DFT results

Calculations on the band of the symmetric C-H stretch of CH3 bonded to Si (3 modes per cell) at the reacting site before the step O-SiMe3* + ZrCl4 → O-ZrCl3* + SiMe3Cl (earlier: SiMe3(NMe2) binds at O-H and loses NMe2 as HNMe2) on Q³ α-cristobalite SiO₂(101) surface (4.9 SiOH nm⁻²) (1.6 nm² supercell) with r2SCAN+rVV10 yield a mean bond distance of the stretching bonds of 1.095 Å and a Cartesian IFC between the bonded atoms in the bond direction of 30.0 eV/Å².
Calculations on the band of the O-H stretch of OH bonded to Hf (one mode per cell) at the reacting site before the step O-H* + Si(nPr)Cl3 → O-Si(nPr)Cl2* + HCl on hydroxylated m-HfO₂(1̄11) surface (OH coverage: 2.3 nm⁻² terminal, 2.3 nm⁻² bridging) (1.3 nm² supercell) with rev-vdW-DF2 yield a mean bond distance of the stretching bonds of 0.972 Å.
Calculations on the band of the antisymmetric Si-C stretch of CH3 bonded to Si (mixed with the rock of CH3 bonded to Si; one mode per cell) at the reacting site after the step O-H* + SiMe2(NMe2)2 → O-SiMe2(NMe2)* + HNMe2 on OH-terminated α-Al₂O₃(0001) with 15.3 bridging OH nm⁻² (1.4 nm² supercell) with DFT-PBEsol (remark: the product may have lower forms) yield a mean bond distance of the stretching bonds of 1.877 Å.